Simulation summary

Task: estimate the r2SCAN result for monoclinic intermetallic Ca2Zn2Al3 (C2/m).
Answer: width of hyperbolic range 0.00 eV and mean interband ε2 from 800 to 2500 nm 34

Task: estimate the r2SCAN result for orthorhombic intermetallic Ca6PdAg5 (Cmmm).
Answer: width of hyperbolic range 0.00 eV and mean interband ε2 from 800 to 2500 nm 8.5

Q: What does r2SCAN give for orthorhombic intermetallic ErAuAl (Pnma)?
A: The width of hyperbolic range is 0.00 eV and the mean interband ε2 from 800 to 2500 nm is 33.

Task: estimate the r2SCAN result for monoclinic intermetallic Ni2Cu5Zn5 (C2/m).
Answer: width of hyperbolic range 0.00 eV and mean interband ε2 from 800 to 2500 nm 29

Q: What does r2SCAN give for hexagonal Ti4SbN2S (P-6m2)?
A: The width of hyperbolic range is 0.00 eV and the mean interband ε2 from 800 to 2500 nm is 41.

Q: What does r2SCAN give for rhombohedral intermetallic CaPd4GaSn2 (R-3m)?
A: The width of hyperbolic range is 0.00 eV and the mean interband ε2 from 800 to 2500 nm is 19.

Task: estimate the r2SCAN result for tetragonal zirconium nickel antimonide (Zr2Ni9Sb) (P4/mmm).
Answer: width of hyperbolic range 0.00 eV and mean interband ε2 from 800 to 2500 nm 41

Task: estimate the r2SCAN result for tetragonal intermetallic Sr2In5Sn (I4mm).
Answer: width of hyperbolic range 0.00 eV and mean interband ε2 from 800 to 2500 nm 39

Task: estimate the r2SCAN result for orthorhombic intermetallic Sr2IrCuAl4 (Amm2).
Answer: width of hyperbolic range 0.00 eV and mean interband ε2 from 800 to 2500 nm 35

Task: estimate the r2SCAN result for Ni5InGa2 (I4/mmm).
Answer: width of hyperbolic range 0.00 eV and mean interband ε2 from 800 to 2500 nm 33

Task: estimate the r2SCAN result for monoclinic intermetallic Y2PtSn (P2_1/m).
Answer: width of hyperbolic range 0.02 eV and mean interband ε2 from 800 to 2500 nm 28

Q: What does r2SCAN give for tetragonal Y5BS4 (I4/m)?
A: The width of hyperbolic range is 0.00 eV and the mean interband ε2 from 800 to 2500 nm is 6.8.